the gas-phase reaction SiH2Br2 + NH3 → SiH2Br(NH2) + HBr
functional: transition-state theory on ωB97M-V//PBE0-D3(BJ)
remark: not checked against measurements; the barrier from the reactants' complex may be much higher
log10 of the rate per molecule in s⁻¹ under 100 Pa of the co-reactant (200 °C): -0.6
log10 of the rate per molecule in s⁻¹ under 100 Pa of the co-reactant (300 °C): -0.1
log10 of the rate per molecule in s⁻¹ under 100 Pa of the co-reactant (400 °C): 0.2